Computed values

r2SCAN gives an interstitial O impurity at the (1 -4 0)/(-10 -2 7) asymmetric Σ51 boundary, 48.9°, in bcc Mo (MLIP stability rank 10/121 (rank 1 most stable), solute coverage 0.81 atoms/nm²) (remark: not checked against measurements; the solute changed the boundary's structure) an E_seg relative to the most stable site in bulk Mo (negative if bound) of -2.36 eV.